alpha-Al₂O₃, Ga substituting for Al, charge +1, spin 1/2, about C1 symmetry, nucleus: O with 3 Al at 1.85 to 2.03 Å, with the most spin | DD-PBE0 on HSE06 geometries | ¹⁷O A_iso -55.6 MHz | anisotropic ¹⁷O hyperfine coupling constant b (A∥ = a + 2b) -102 MHz | ¹⁷O quadrupole coupling constant -11.3 MHz | atomic spin population (Voronoi partitioning) 0.641 electrons
gaseous Ir(C4H6), name: (butadiene)iridium | ωB97X-D3(BJ) | center-to-ligand d_min(Ir–C) 2.024 angstrom | maximum centre-to-ligand Ir–C distance 2.210 angstrom
a-InGaZnO₄ at a low density of 5.53 g/cm³, O atom (bonded to 1 In, 1 Ga and 1 Zn; 3.87 Å from the defect) at interstitial H (charge -1; as H on metal; nearest metals In at 1.7 Å, Ga at 2.9 Å, In at 2.9 Å, Ga at 3.4 Å and Ga at 3.5 Å) | HSE06 on r2SCAN geometries (remark: such values missed their lab check; a learned potential made the glass; usually not the lowest form at this charge; includes a lasting rearrangement of the glass) | ¹⁷O quadrupolar coupling constant C_Q 4.37 MHz
α-quartz SiO2(0001) with 9.7 geminal silanols per nm², ordered monolayer of the aminosilane C14H16F17NSi (O-H* + R-SiMe2(NMe2) → O-SiMe2R* + HNMe2, R = 1H,1H,2H,2H-perfluorodecyl), 2.44 molecules per nm², 2 per cell | rev-vdW-DF2 (remark: this kind of calculation missed its lab check) | coating thickness t (highest atom of the surface before coating to highest atom of the monolayer, H ignored) 11.7 angstrom
polar orthorhombic (Pca21) HfO2 with Gd on 12.5% of the cation sites, Ge on 6.25% of the cation sites and compensating vacancies on 3.12% of the O sites, stress-free, one quasi-random Hf26Gd4Ge2O62 cell, single domain, axis 1 the long one and 3 along the polarization as counted from fluorite | r²SCAN (remark: not checked against measurements) | elastic modulus C11 320 GPa | elastic modulus C22 361 GPa | elastic modulus C33 362 GPa | elastic modulus C23 123 GPa | elastic modulus C13 103 GPa | elastic modulus C12 130 GPa
the aqueous cleavage of the Ge-H bond of Ge(SiH3)(OH)2-H (a cluster model of SiGe) by F⁻, 3 further explicit waters, etchant at 1 mol/L, associative path | PBE0-D3(BJ)/SMD//B3LYP-D4 (remark: this method missed its lab check; in ωB97M-V/SMD it lies below a neighboring minimum, so is no barrier from that side) | G(TS3, H transfer) − G(isolated reactants) at 25 °C 123.6 kJ/mol
clean Mo(110) surface, C atom (in C8H10O2Ru; bonded to 2 H, C and Ru; one of 2 alike) of reacted tricarbonyl(2,3-dimethylbutadiene)ruthenium (split into C8H10O2Ru (on Mo) and CO (on Mo)), θ = 0.89 nm⁻² | r2SCAN ΔSCF on r2SCAN+rVV10 geometries (remark: its lab check passed, but had no case like this; other products may be lower) | binding energy Eb of the carbon 1s level with respect to the Fermi energy after calibration to one experimental line 283.68 eV
SiO₂/Si₃N₄, N atom (bonded to 3 Si at 1.72 to 1.91 Å; 1.9 Å from the defect's centre; 5.0 Å into the amorphous Si3N4 from the interface) at a Si dangling bond (backed by three N) (charge -1; 6.9 Å into the amorphous Si3N4 from the interface) in a stack | r2SCAN ΔSCF on HSE06 geometries (remark: atoms' shifts narrowly missed their lab check; one small model of the interface) | ΔBE (N 1s, same atom, with defect minus without) -1.42 eV
TiZrPb₂O₆ (space group R3m), Ru substituting for Ti | r²SCAN (remark: the spin is unsure) | number of unpaired electrons in the -2 charge state 0.0 | μ_Ru in the PAW sphere at defect charge state q = +3 0.85 μB | μ_Ru in the PAW sphere at defect charge state q = +2 1.43 μB | μ_Ru in the PAW sphere at defect charge state q = +1 2.01 μB | μ_Ru in the PAW sphere at defect charge state q = 0 1.50 μB | μ_Ru in the PAW sphere at defect charge state q = -1 0.83 μB
hydroxylated m-ZrO₂(1̄11), bridging OH coverage 4.5 nm⁻², reaction O-[C4H12NSi]* + MoO2Cl2 → O-MoOCl2(O[C4H12NSi])* at a full inhibitor layer of bis(dimethylamino)dimethylsilane (bound by SiMe2(NMe2)2 + H* → SiC4H12N* + C2H7N; 2.3 per nm²), less one molecule per cell,, in-plane cell area 1.33 nm², pressure of the gas 10 Pa | transition-state theory on r2SCAN+rVV10 (remark: not checked against measurements; other bonds change too; the product can fall back, so it assumes a further step that takes 1 s; with estimated vibrations) | log10 of the net rate per site in s⁻¹ at 250 °C, ignoring competing reactions -19.7 | log10 of the net rate per site in s⁻¹ at 400 °C, ignoring competing reactions -15.3 | log10 of the net rate per site in s⁻¹ at 550 °C, ignoring competing reactions -12.5
In-Ga-Zn oxide (amorphous, 2:1:1 metal atomic ratio), O atom (bonded to 2 In and 1 Ga; 2.83 Å from the defect) at an O vacancy holding one H (charge -1; as H on metal; the missing O was bonded to 1 In and 2 Ga; nearest metals Ga at 1.9 Å, In at 2.0 Å, Ga at 2.7 Å, Zn at 3.1 Å and Zn at 3.3 Å) | r²SCAN (remark: such values missed their lab check; a learned potential made the glass; it may ionize in a larger cell; metals trap two of the electrons, and in HSE06 such forms are almost never as stable as charge +1) | ¹⁷O quadrupolar coupling constant C_Q 5.81 MHz | quadrupolar asymmetry parameter ηQ 0.47
diamond cubic Si (space group Fd-3m), Zn on Si's site next to interstitial F, charge 0, Cs symmetry, local vibrational mode: the only one, mainly a stretch of Si-F | RPBE at r2SCAN's lattice | harmonic vibrational frequency (64-site supercell, single k-point) 707 1/cm
gas-phase dissociative ionization e⁻ + MoCpBr2 → MoBr2 + Cp⁺ + 2 e⁻ | PBE0-D3(BJ)//ωB97X-D3(BJ) (remark: not checked against measurements) | thermochemical threshold Eth(0 K) 12.04 eV
tetragonal KNbO₃(001) thin film (space group P4mm) with rhodium (001) top and bottom electrodes shorted together, 17 cation planes thick, ending in NbO2, fcc Rh strained to fit the film, abrupt single-domain model | PBEsol on r2SCAN+rVV10 geometries (remark: the same calculation in HSE06 missed its lab check; sensitive to the k-mesh; carriers spilled into the film in r2SCAN+rVV10, so barriers and fields reflect a pinned band edge, not the interface) | electron barrier height for polarization directed away from the interface 0.04 eV | n-type Schottky barrier with polarisation pointing towards the interface -0.50 eV | hole Schottky barrier height with polarization pointing away from the interface 1.51 eV | hole barrier Φh at the interface with positive bound polarization charge 2.04 eV
the gas-phase dissociation Zn(allyl)Cl⁻ → Zn(allyl) + Cl⁻ | ωB97M-V//ωB97X-D3(BJ) (remark: not checked against measurements) | ΔE_diss(0 K) 1.46 eV
Ti(HN(CH₃)₂)(NH₂) adsorbed on the N/Ti-terminated TiN(100) surface | rev-vdW-DF2 | net QTAIM charge on the adsorbate 0.45 e | ΔΦ upon adsorption (1 adsorbate per 1.07 nm²) -0.87 eV | highest adsorbate normal-mode frequency (harmonic approximation) 3423 1/cm
Sb_Al defect 2.4 Å below the Al(111) surface | BEEF-vdW on rescaled rev-vdW-DF2 geometries (remark: the same calculation in rev-vdW-DF2 missed its lab check on pure metals) | E_subst for Sb replacing Al, with μ(Sb) = E(SbH₃, gas) − (3/2)E(H₂, gas) and μ(Al) = E(solid Al) per atom -0.24 eV | segregation energy relative to the equivalent site 4.7 Å below the surface (negative if this site is favored) -0.09 eV
GaAs(110), with one OH on each top Ga and one H on each top As, etch step *Ga + *AsH + HF(g) + HF(g) → *Ga-F + *AsH-H + HF(g) (HF splitting its H-F bond over Ga and AsH, with a second HF as the proton's relay), cell area 1.35 nm² | ωB97M-V//r2SCAN+rVV10 (remark: not checked against measurements; an adsorbed atom ends beneath the surface; the surface is metastable, as it has a lower form) | reaction energy from the separated reactants to the separated products, at the best site found -0.14 eV
the reaction Ru(EtCp)(dmpd)* → Ru(EtCp)* + dmpd* on Ru(0001) precovered with 0.6 (EtCp) per nm², 1.59 nm² cell, dmpd: 2,4-dimethylpentadienyl | rev-vdW-DF2 (remark: this method missed its lab check on clean surfaces' barriers; any barrier to entering the layer is left out; only an estimate, as no saddle converged) | transition-state energy relative to the gas-phase reactant -0.39 eV
amorphous Ga-Zn-O with Ga:Zn = 2:1, O atom (bonded to 1 Ga and 2 Zn; 3.79 Å from the defect) at an O vacancy holding two H (charge +2; as one H on metal and a hydroxyl; the missing O was bonded to 3 Ga; nearest metals Ga at 1.6 Å, Ga at 2.0 Å, Ga at 2.3 Å, Zn at 3.1 Å and Ga at 3.2 Å) | LAK on r2SCAN geometries (remark: such values missed their lab check; a learned potential made the glass) | ¹⁷O quadrupolar coupling constant C_Q 4.94 MHz
Ti(NMe2)4 adsorbed on hydroxylated hexagonal La2O3(0001), with 10.0 OH per nm², coverage 0.83 × 10¹⁴ cm⁻², molecular state | HSE06-D3//r2SCAN+rVV10 (remark: not checked against measurements; one of several forms of this termination; the surface is metastable, as it has a lower form) | adsorption energy (negative if bound) -1.46 eV
PF₃ on P-precovered Ir(111) (5.0 P/nm²), A = 1.61 nm² | rev-vdW-DF2 (remark: the surface itself rearranges; the layer rearranges into a higher form than its reference, and a lower one may exist) | shortest P–Ir bond length between adsorbate and surface 2.17 angstrom | length of the longest F-P bond within the adsorbed species 1.58 angstrom
adsorbate-free GaN(112̄0), reaction Si (adatom) + Ga (top layer) → Si (top layer) + Ga (adatom) (an adatom's exchange into the top layer), surface supercell of 1.14 nm² | r2SCAN+rVV10 | zero-point energy correction to the reaction energy 0.05 eV
gaseous SeF⁻, singlet, anion of: selenium monofluoride | ωB97X-D3(BJ) | ZPE correction 0.035 eV | harmonic vibrational wavenumber 559 1/cm